Calculations on the gas-phase dissociative ionization e⁻ + InH(OiPr) → In(OiPr)⁺ + H + 2 e⁻ with r2SCAN-D4//ωB97X-D3(BJ) (remark: not checked against measurements) yield a thermodynamic energy threshold E_thr at 0 K of 9.14 eV.
Calculations on an O atom (bonded to 2 Ga and 1 Zn at 1.80 to 1.93 Å) in amorphous Ga-Zn oxide (Ga:Zn = 1:1) (defect-free, quenched sample 1) with LAK on r2SCAN geometries (remark: such values missed their lab check; a learned potential made the glass) yield a C_Q(¹⁷O) of 5.23 MHz.
With r2SCAN+rVV10 on r2SCAN geometries, we obtain for interstitial La in a-C:H (36 at.% H) (most stable site in each amorphous cell, cell-averaged) (remark: not checked against measurements; the glass is a bond-switching model) a (0/1+) donor level above the valence band of 0.98 eV.
Calculations on the decomposition of surface-bound NH2NH to surface-bound NHNH and hydrogen adatom on W(110) with harmonic transition-state theory on optB88-vdW//rev-vdW-DF2 (remark: the same calculation in rev-vdW-DF2 missed its lab check on barriers) yield a log10 of the rate constant of the forward reaction in s⁻¹ at 200 °C of 4.3, a log10 of the rate constant of the forward reaction in s⁻¹ at 300 °C of 5.9, a log10 of the rate constant of the forward reaction in s⁻¹ at 400 °C of 7.1 and a log10 of the reverse rate constant in s⁻¹ at 300 °C, per site at unit coverages of -2.5.